Task: estimate the DFT (r2SCAN) result for an aluminum atom occupying a boron lattice site in TiB$_{2}$ (space group P6/mmm).
Answer: Bader charge on Al 1.73 e, Al site moment, m(Al) 0.0 μ_B, defect relaxation volume 11.5 Å^3, minimum Al-B distance 1.94 Å and minimum Al-Ti distance 2.45 Å

Q: What does RPBE//r²SCAN+rVV10 give for a full inhibitor layer of methoxytrimethylsilane (bound by SiMe3(OMe) → SiC4H11O* + ½ H2) on clean TiN(100) (1.78 nm² cell, 2.2 molecules per nm²) (remark: r2SCAN+rVV10 missed its lab check on layers' densities and losses; its electronic state is in doubt; this layer may not form)?
A: The mean ΔE$_{rxn}$ per molecule is 0.74 eV and the reaction energy of putting back the most weakly held molecule is 0.78 eV.

Q: What does DD-PBE0 + transition-state theory with r²SCAN prefactors give for a single H trapped at an O vacancy in amorphous In–Zn–O with an In:Zn cation ratio of 1:3 (mean over sites) (remark: a learned potential made the glass; not checked against measurements; only 10 of 21 sites gave a value; in r2SCAN it would probably ionise first at some sites)?
A: The log10(k/s⁻¹) of the lowest-barrier metal-to-metal H hop at 100 °C, q = +1 is -5.1, the log10(k/s⁻¹) of the lowest-barrier metal-to-metal H hop at 250 °C, q = +1 is 0.3 and the log10(k/s⁻¹) of the lowest-barrier metal-to-metal H hop at 400 °C, q = +1 is 3.3.

Q: What does HSE06 on r²SCAN geometries give for an O atom (bonded to 1 In, 1 Ga and 1 Zn at 1.84 to 2.09 Å) in low-density amorphous structure of InGaZnO$_{4}$ at 4.75 grams per cubic centimetre (defect-free, quenched sample 7) (remark: such values missed their lab check; a learned potential made the glass)?
A: The ¹⁷O C_Q is 4.96 MHz.

Q: What does hybrid DFT (HSE06) give for wurtzite GaN with Zn on 8.33% of the cation sites and Sn on 8.33% of the cation sites (stress-free, one quasi-random Ga40Zn4Sn4N48 cell) (remark: not checked against measurements)?
A: The unit-cell edge length a is 3.219 Å and the unit-cell parameter c is 5.222 Å.

Q: What does HISS give for oxygen vacancy with incorporated nitrogen near the interface between amorphous Al$_{2}$O$_{3}$ and the amorphous In$_{3}$GaZn$_{2}$O$_{8}$ beneath it (0.4 Å into the amorphous Al2O3 from interface 2) (remark: one site in one model; a nearby site is lower; a lower state of another sort isn't counted; includes a wider rearrangement of the stack; a lower structure may be missing; not checked against measurements)?
A: The energy of reaction for passivation, atoms referenced to N$_{2}$ molecules, Fermi energy at midgap of a-In$_{3}$GaZn$_{2}$O$_{8}$ (negative = exothermic) is 1.26 eV and the passivation reaction energy at the midgap Fermi level of amorphous In$_{3}$GaZn$_{2}$O$_{8}$, NH$_{3}$ consumed and 3/2 H$_{2}$ formed (negative if exothermic) is 2.48 eV.

Q: What does r²SCAN + defect scattering theory give for a chlorine interstitial defect in HfAl (space group Cmcm) (remark: not checked against measurements)?
A: The direction-averaged residual resistivity per atomic percent in the dilute limit is 28.4 μΩ cm per at.%, the dilute-limit defect resistivity per at.% for current along a is 11.9 μΩ cm per at.%, the b-axis residual resistivity per atomic percent in the dilute limit is 38.8 μΩ cm per at.% and the dilute-limit defect resistivity per at.% for current along c is 34.4 μΩ cm per at.%.

Q: What does r²SCAN+rVV10 give for wurtzite AlN with Ca on 8.33% of the cation sites and Si on 8.33% of the cation sites ((0001) film at +2% biaxial strain, one quasi-random Al40Ca4Si4N48 cell) (remark: the same calculation in HSE06 missed its lab check)?
A: The calculated band-gap energy (counting any defect levels) is 3.42 eV.